Simulation summary

Q: What does HSE06 give for Sr3GaN3 (P63/m)?
A: The computed minimum vertical gap between the valence and conduction bands is 1.55 eV.